Calculated properties

DFT (r2SCAN) predicts that LiUO<sub>2</sub>(BO<sub>3</sub>) in P2<sub>1</sub>/c, No. 14 (at T = 300 K) has a median speed (heat carriers along the worst direction) of 1.7 km/s and a median lifetime (heat carriers along the worst direction) of 23 ps. r2SCAN+rVV10 gives CuGeS<sub>3</sub> in P2<sub>1</sub>/m, No. 11 (at T = 600 K) a median speed (heat carriers along the worst direction) of 1.4 km/s and a median lifetime (heat carriers along the worst direction) of 13 ps. DFT (r2SCAN) gives Rb<sub>2</sub>PdC<sub>2</sub> in P-3m1, No. 164 (at T = 300 K) a median speed (heat carriers along the worst direction) of 1.3 km/s and a median lifetime (heat carriers along the worst direction) of 7.4 ps. DFT (r2SCAN) predicts that K<sub>2</sub>LiAlP<sub>2</sub> in Ibam, No. 72 (at T = 300 K) has a median speed (heat carriers along the best direction) of 2.5 km/s and a median lifetime (heat carriers along the best direction) of 6.8 ps.